Computed values

Formula  Symmetry  Case  Functional  Remark  Result  observed
Pt_Ta substitutional defect in amorphous Ta4N5  -  average over sites  r²SCAN  not checked against measurements; a learned potential made the glass; other atoms move most in some hops; some hops don't start from their lowest state; some hops differ from the host atom's; sites were chosen for an easy hop of the host's atom  activation energy offset from tantalum self-diffusion by vacancy hopping (migration energy difference minus vacancy binding energy) 0.36 eV  -
N_Si defect 3.3 Å beneath the Ni/Si-terminated (010) surface of NiSi  -  b < a < c setting  r²SCAN+rVV10 on rescaled rev-vdW-DF2 geometries  the same calculation in rev-vdW-DF2 missed its lab check on pure metals  substitution energy of N for Si (N referenced to gas-phase NH3 minus 3/2 H2, Si to solid Si) 3.85 eV; E_segr from a like site at 5.0 Å depth to this site (negative if exothermic) -0.07 eV  -
interstitial O in a stack with an a-ZrO2 dielectric and Pt(111) top and bottom electrodes  -  1.1 angstrom from the electrode's outer atomic plane at interface no. 1, 9.9×10¹³ per square centimetre  r²SCAN  one site in one model  electrons donated by the defect to the electrode (Bader) -0.97; shortest bond length of the O atom, to Pt 2.09 angstrom; Bader charge of the O atom -1.01 e  -
CoSi (cobalt monosilicide)  P2_13  freestanding (100) thin film (t = 1.1 nm), film of 20 atomic layers, two mixed Co/Si surfaces cut 0.87 Å above the underlying Co/Si layer, top surface covered with an ordered hydrogen adlayer of 5.2 atoms nm⁻²  PBEsol on rescaled r²SCAN geometries  not checked against measurements  hydrogen adsorption energy ΔE_ads per adatom (referenced to ½ H2, negative if favorable, without zero-point correction) -0.29 eV  -
amorphous TiO2 surface bearing 4.1 OH groups per nm²  -  HfCl4 adsorbed on a full inhibitor layer of butanethiol (bound by BuSH + OH* → C4H9S* + H2O; 2.7 per nm²), supercell area 1.46 nm², p_gas = 10 Pa  transition-state theory on HSE06-D3(BJ)//r²SCAN+rVV10  not checked against measurements; one patch of a glass that a learned potential made; with estimated vibrations  log10(equilibrium coverage) of the molecularly adsorbed species at 250 °C, as a fraction of sites and with reactions neglected 0.0  -
isolated neutral S–Bi diatomic system  -  pair energy minus the sum of the isolated-atom energies, lowest state found  scalar-relativistic Hartree-Fock  not checked against measurements; lacks spin-orbit coupling, which matters here  E_int at R = 1.6 Å 14.47 eV; E_int at R = 1.8 Å 4.845 eV; E_int at R = 2 Å 0.828 eV; E_int at R = 2.2 Å -0.515 eV  -
P21/c monoclinic phase of ZrO2 with Si dopants occupying 3.12% of cation sites  -  unstressed, disorder represented by a single Zr31SiO64 quasirandom cell  LDA  not checked against measurements  E − E_Pca2_1 -37.2 meV per formula unit  -
an adlayer of atomic Ti on Al-terminated γ-TiAl(110)  -  1.37 nm² cell  optB88-vdW//rev-vdW-DF2  not checked against measurements; lies above a mixture of thinner and denser layers in rev-vdW-DF2; the program warned about an electronic state  E_form per adsorbate (mean, 7.3 nm⁻², μ_Ti = bulk Ti) 0.33 eV; E_form per adsorbate (mean, 8.8 nm⁻², μ_Ti = bulk Ti) 0.30 eV  -
germanium-I  -  nickel on a lattice site, M_tot = 1 μ_B at q = -1, M_tot = 2 μ_B at q = -2  HSE06  the spin is unsure  trap level Et − Ev (-1/-2) 0.37 eV; trap depth Ec − Et (-1/-2) 0.42 eV  Ge (Fd-3m): defect level above the valence band 0.44 eV (for Ni, double acceptor, second ionization), defect level below the conduction band 0.299 eV (for Ni, substitutional, double acceptor -/2-, n-type, DLTS)
Cu (copper)  Fm-3m  P solute substituting for Cu at the 60° dislocation with Burgers vector 1/2⟨110⟩, slip vector 1/2⟨110⟩ on (111), line sense along ⟨110⟩, one defect per 7.6 Å of dislocation length  GGA-PBEsol  -  distance between P and its closest neighboring atom at the core 2.37 angstrom; Löwdin atomic charge of P at the dislocation core -0.87 e; distance of the lowest-energy site from the dislocation core centre 3.5 angstrom; ΔV/V (Voronoi) of its most favorable site in the clean core -2.9 %  -
CH3F adsorbed on α-cristobalite SiO2(101) with 2.4 OSiMe3 and 2.4 OH per nm²  -  coverage 0.61 per nm², intact  RPBE-D3//r²SCAN+rVV10  not checked against measurements; one of several forms of this termination  electronic adsorption energy ΔE_ads, exothermic negative -0.32 eV  -
gas-phase conversion of SiCl4 to SiCl3NHNH2 via protonolysis by N2H4 with release of HCl  -  -  transition-state theory with Eckart tunneling on PBE0-D3(BJ)//ωB97X-D3(BJ)  the same calculation in ωB97M-V missed its lab check on rates  decadic logarithm of the reaction rate constant in cm³ per molecule per second at 100 °C in the high-pressure limit -21.2; decadic logarithm of the reaction rate constant in cm³ per molecule per second at 200 °C in the high-pressure limit -19.7; decadic logarithm of the reaction rate constant in cm³ per molecule per second at 300 °C in the high-pressure limit -18.7; decadic logarithm of the reaction rate constant in cm³ per molecule per second at 400 °C in the high-pressure limit -18.0  -